gas-phase oxygen transfer Ir(EtCp) + N2O → IrO(EtCp) + N2 / ωB97M-V//ωB97X-D3(BJ) (remark: this method missed its lab check on transition metals' reaction enthalpies; strong spin-orbit coupling is left out) / enthalpy of reaction at 298 K: -480.2 kJ mol⁻¹ / ΔG_rxn (100 °C, 1 bar): -471.1 kJ mol⁻¹ / ΔG_rxn (200 °C, 1 bar): -468.6 kJ mol⁻¹ / ΔG_rxn (300 °C, 1 bar): -466.0 kJ mol⁻¹ / ΔG_rxn (400 °C, 1 bar): -463.4 kJ mol⁻¹
amorphous InZnO_x (In/Zn = 1/2), O atom (neighbours Zn at 1.95 Å (which has 4 O), Zn at 2.03 Å (5 O), In at 2.11 Å (4 O), In at 2.23 Å (6 O); 3.04 Å from the defect) at an O vacancy (charge +1; the missing O was bonded to 2 In and 2 Zn; nearest metals In at 2.0 Å, Zn at 2.3 Å, Zn at 2.5 Å, In at 2.7 Å and Zn at 3.2 Å) / r²SCAN (remark: not checked against measurements; a learned potential made the glass; it may ionize in a larger cell; this form is never the stable one in HSE06) / ¹⁷O a_iso: -49.4 MHz / ¹⁷O hyperfine tensor eigenvalue closest to zero: -38.5 MHz / intermediate-magnitude ¹⁷O A-tensor principal component: -39.0 MHz / ¹⁷O hyperfine principal value (largest in magnitude): -70.7 MHz